We ran optB88-vdW//r²SCAN+rVV10 on the reaction MoCl5 → MoCl4* + Cl* at a full inhibitor layer of acetone (bound by acetone → C3H5O* + ½ H2; 3.4 per nm²) on clean TiN(100) surface (lateral cell area: 1.78 nm²) (remark: not checked against measurements) and found that its reaction energy before product desorption, relative to the separated reactants is -3.22 eV. When dicarbonyl(cyclopentadienyl)cobalt adsorbed on amorphous HfO2 film surface with an areal OH density of 6.7/nm² (cell footprint 1.19 nm², gas pressure set to 10 Pa) is calculated with transition-state theory on optB88-vdW//r²SCAN+rVV10 (remark: not checked against measurements; one patch of a glass that a learned potential made), the log10 of the equilibrium fractional coverage by the intact molecule at 250 °C, ignoring reactions is -4.7. When the reaction Ru(EtCp)2 → Ru(EtCp)* + EtCp* (Ru(EtCp)2 = bis(ethylcyclopentadienyl)ruthenium) at a full inhibitor layer of 1,2-ethanedithiol (bound by ethanedithiol → C2H5S2* + ½ H2; 6.1 per nm²), less one molecule per cell, on bare Cu(111) (1.48 nm² cell, gas at 10 Pa) is calculated with transition-state theory on r²SCAN+rVV10 (remark: not checked against measurements; a surface atom is drawn up, over an unknown barrier; from a constrained structure, not a true saddle; the reference layer relaxed to a lower form; with estimated vibrations), the log10 A (s⁻¹), reaction from the adsorbed state, 250 °C is 13.9 and the log10 k_fwd (k_fwd in s⁻¹, adsorbed reactant) at 250 °C is -20.1. When the reaction [C8H17S]* + Ru(tmm)(CO)3 → [C8H17S]Ru(tmm)(CO)2* + CO (Ru(tmm)(CO)3 = tricarbonyl(trimethylenemethane)ruthenium) at a full inhibitor layer of 1-octanethiol (bound by OctSH → C8H17S* + ½ H2; 5.7 per nm²), less one molecule per cell, on clean (0001) surface of ruthenium (lateral cell area: 1.57 nm²) is calculated with rev-vdW-DF2//r²SCAN+rVV10 (remark: not checked against measurements; from a constrained structure, not a true saddle; the reference layer relaxed to a lower form; the top may be a constrained point on the way into the layer), the TS energy relative to separated reactants is 1.07 eV. When bis(N,N'-diisopropylacetamidinato)manganese adsorbed on amorphous SiO2 film surface with an areal OH density of 4.1/nm² (lateral cell area: 1.45 nm²) is calculated with HSE06-D3(BJ)//r²SCAN+rVV10 (remark: not checked against measurements; one patch of a glass that a learned potential made; the slab has a lower form), the adsorption energy for molecular (undissociated) adsorption, negative if favourable is -1.90 eV. When the reaction C3H4F3S* → C3H4F3* + S* at a full inhibitor layer of CF3C2H4SH (bound by CF3C2H4SH → C3H4SF3* + ½ H2; 6.1 per nm²) on clean (110) surface of tungsten (lateral cell area: 1.48 nm²) is calculated with transition-state theory on r²SCAN+rVV10 (remark: this method missed its lab check on layers' densities and losses; the top and products are at different molecules of the layer; with estimated vibrations), the forward Arrhenius activation energy at 250 °C is 0.48 eV, the log10 of the forward pre-exponential factor (in s⁻¹) at 250 °C is 13.0, the log10 of the forward rate constant in s⁻¹ at 250 °C is 8.4 and the log10 of the forward rate per site in s⁻¹ at 250 °C, ignoring the reverse reaction is 8.4.